First-principles data

| Crystal | Space group | Case | Functional | Remark | Total energy with respect to the Pm-ordered phase [meV atom⁻¹] |
|---|---|---|---|---|---|
| NbTaO₅ | P1, triclinic | P1 ordering, 33% unlike pairs | rSCAN | doubtful: it includes the strain energy of another functional's geometry | 2.390 |
| PdPtGeSi | Pmn2₁, orthorhombic | - | PET-OMAD-S (machine-learned potential) | - | -1.888 |
| AlGa₃Sb₄ | Cm, monoclinic | Cm ordering, 46% unlike pairs | AM05 | doubtful: it includes the strain energy of another functional's geometry | 0.190 |
| ZnMgO₂ | Pmm2, orthorhombic | P4̄m2 site ordering | revPBE+D3(BJ) | doubtful: it includes the strain energy of another functional's geometry | -2.180 |
| TiZrPbCaO₆ | Aem2, orthorhombic | - | r²SCAN | doubtful: it includes the strain energy of another functional's geometry | 3.441 |
| AlGaIn₂Sb₄ | P1, triclinic | - | PBE+D3 | doubtful: it includes the strain energy of another functional's geometry | 0.285 |
| AlGaInScN₄ | P1, triclinic | P1 ordering, 56% unlike pairs | PET-OMAD-S (machine-learned potential) | - | -1.330 |
| NbZr₂CN₂ | Cm, monoclinic | Cm ordering, 56% unlike pairs | LDA | doubtful: it includes the strain energy of another functional's geometry | -5.899 |
| Cd₂SSe | Pmc2₁, orthorhombic | Pmc21 ordering, 67% unlike pairs | BLYP | - | -0.968 |
| AlGaN₂ | P4/mmm, tetragonal | - | PBE+D3(BJ) | doubtful: it includes the strain energy of another functional's geometry | 18.13 |